With r2SCAN meta-GGA, we obtain for a (001)-oriented surface of Fe$_8$Sn intermetallic (space group I4/mmm, no. 139) (film 5.3 angstroms in thickness) a surface energy of 2.01 J m-2.
With r²SCAN+SOC, we obtain for a (110)-oriented surface of Ta$_5$Mo$_4$Pt intermetallic (space group P4/mmm, no. 123) (film 9.1 angstroms in thickness) (remark: doubtful: it includes the strain energy of another functional's geometry) a surface energy of 2.69 J m-2.
With HSE06 hybrid DFT, we obtain for a (11$\bar{2}$0)-oriented surface of AgCu$_3$Ni$_2$Sn$_2$ intermetallic (space group R$\bar{3}$m, no. 166) (film 6.4 angstroms in thickness) (remark: doubtful: it includes the strain energy of another functional's geometry) a surface energy of 1.11 J m-2.
With DFT (PBEsol), we obtain for a (010)-oriented surface of MgHg$_2$SSe$_2$ (space group Cmc2$_1$, no. 36) (film 10.9 angstroms in thickness) a surface energy of 0.28 J m-2.
Calculations on a (100)-oriented surface of rubidium silver iodide RbAgI$_2$ (space group I$\bar{4}$m2, no. 119) (film 4.5 angstroms in thickness) with r2SCAN meta-GGA yield a surface energy of 0.16 J m-2.
Calculations on a (100)-oriented surface of VW$_8$ intermetallic (space group I4/mmm, no. 139) (film 18.8 angstroms in thickness) with HSE06 hybrid DFT (remark: doubtful: it includes the strain energy of another functional's geometry) yield a surface energy of 4.54 J m-2.
With PET-OMat-S (machine-learned potential), we obtain for the (100) surface of TbRh2B2C (space group I4/mmm) (3.8 Å film) a surface energy of 1.67 J m-2.
With MACE-MPA-0 (machine-learned potential), we obtain for a (100)-oriented surface of barium zinc aluminum germanide BaZn$_2$AlGe (space group I4mm, no. 107) (film 6.7 angstroms in thickness) a surface energy of 0.68 J m-2.